formula & method & remark & result \\
\hline
an adatom of S on free-standing monolayer MoS2 (2H) under 4% biaxial tension & rev-vdW-DF2 & - & q at E_F = E_VBM + E_g/2 0.00 e \\
Se adatom defect in free-standing monolayer MoTe2 (2H phase) & dielectric-dependent range-separated hybrid r2SCAN & a charge is only barely stable & q at E_F = E_VBM + E_g/2 0.00 e; most positive stable charge state 0.00 e; q_min (stable charge states) -1 e \\
Al adatom defect in free-standing monolayer WSe2 (2H phase) & rev-vdW-DF2 & - & q at E_F = E_VBM + E_g/2 1 e \\
vacancy of S beside a vacancy of S in the same plane in free-standing monolayer WSSe (Janus 2H) & rev-vdW-DF2 & - & q at E_F = E_VBM + E_g/2 0.00 e \\
freestanding 2H-WS2 monolayer with one S vacancy & dielectric-dependent range-separated hybrid r2SCAN & - & q at E_F = E_VBM + E_g/2 0.00 e; most positive stable charge state 0.00 e; q_min (stable charge states) -1 e \\
substitutional O on the B site (O_B) in freestanding monolayer h-BN & dielectric-dependent range-separated hybrid r2SCAN & - & q at E_F = E_VBM + E_g/2 0.00 e; most positive stable charge state 1 e; q_min (stable charge states) -1 e \\
Mo-site Rh in free-standing 2H-MoSe2 single layer & dielectric-dependent range-separated hybrid r2SCAN & a charge is only barely stable & q at E_F = E_VBM + E_g/2 0.00 e; most positive stable charge state 2 e; q_min (stable charge states) -1 e \\